Simulation summary

r2SCAN+rVV10 shifted to the HSE06 gap gives C16H15ClN2O6 in P-1 a refractive index at long wavelengths of 1.79, an electronic permittivity of 3.21, a refractive index at 589 nm of 1.85, a birefringence at long wavelengths of 0.439, a birefringence at 589 nm of 0.499 and an onset of direct absorption at 1 per μm of 3.24 eV.